Simulation summary

cryolite-type Na3NiF6 was studied in r2SCAN+U, where its average net Bader charge per Na atom equals 0.91 e, its average net Bader charge per Ni atom equals 1.89 e and its average net Bader charge per F atom equals -0.77 e.

Within r²SCAN, Sc4SnSe3 in I4/mmm, tetragonal is found to have an average net Bader charge per Sc atom of 1.59 e, an average net Bader charge per Sn atom of -1.80 e and an average net Bader charge per Se atom of -1.51 e.

Within r2SCAN+U, V4O5F7 in P1, triclinic is found to have an average net Bader charge per V atom of 2.33 e, an average net Bader charge per O atom of -0.88 e and an average net Bader charge per F atom of -0.70 e.

Ag2Nb4O11 in Cc was studied in r²SCAN, where its average net Bader charge per Ag atom equals 0.75 e, its average net Bader charge per Nb atom equals 2.90 e and its average net Bader charge per O atom equals -1.19 e.

Within r²SCAN, Ta3Pd2 in I4/mmm, tetragonal is found to have an average net Bader charge per Ta atom of 0.54 e and an average net Bader charge per Pd atom of -0.81 e.

Within r²SCAN, Ca3Au3Ga2 in Cmcm, orthorhombic is found to have an average net Bader charge per Ca atom of 1.41 e, an average net Bader charge per Au atom of -1.41 e and an average net Bader charge per Ga atom of 0.00 e.

Within r2SCAN+rVV10, CsICl2 in R-3m, rhombohedral is found to have an average net Bader charge per Cs atom of 0.89 e, an average net Bader charge per I atom of 0.28 e and an average net Bader charge per Cl atom of -0.59 e.

C6H8N2O2 in P-1, triclinic was studied in r2SCAN+rVV10, where its average net Bader charge per C atom equals 0.65 e, its average net Bader charge per H atom equals 0.17 e, its average net Bader charge per O atom equals -1.25 e and its average net Bader charge per N atom equals -1.35 e.

Within r²SCAN, Ti3TaN in Pm-3m, cubic is found to have an average net Bader charge per Ti atom of 1.14 e, an average net Bader charge per Ta atom of -1.47 e and an average net Bader charge per N atom of -1.94 e.

Sr3Pd2In9 in Immm, orthorhombic was studied in r²SCAN, where its average net Bader charge per Sr atom equals 1.35 e, its average net Bader charge per Pd atom equals -0.80 e and its average net Bader charge per In atom equals -0.27 e.

KBe2PH2 in Cmcm, orthorhombic was studied in r²SCAN, where its average net Bader charge per K atom equals 0.82 e, its average net Bader charge per Be atom equals 1.63 e, its average net Bader charge per P atom equals -2.33 e and its average net Bader charge per H atom equals -0.87 e.

La3PdSi3 in Imm2, orthorhombic was studied in r²SCAN, where its average net Bader charge per La atom equals 1.38 e, its average net Bader charge per Pd atom equals -1.13 e and its average net Bader charge per Si atom equals -1.00 e.

Within r²SCAN, Sc4Rh3Al16 in P4/mmm, tetragonal is found to have an average net Bader charge per Sc atom of 1.39 e, an average net Bader charge per Rh atom of -4.26 e and an average net Bader charge per Al atom of 0.45 e.

C22H18N4O4 in P-1 was studied in r2SCAN+rVV10, where its average net Bader charge per C atom equals 0.29 e, its average net Bader charge per H atom equals 0.23 e, its average net Bader charge per O atom equals -1.27 e and its average net Bader charge per N atom equals -1.35 e.

Within r2SCAN+U, Mn6O7F5 in P1 is found to have an average net Bader charge per Mn atom of 1.94 e, an average net Bader charge per O atom of -1.13 e and an average net Bader charge per F atom of -0.75 e.

Cu5As in Cmme, orthorhombic was studied in r²SCAN, where its average net Bader charge per Cu atom equals 0.08 e and its average net Bader charge per As atom equals -0.41 e.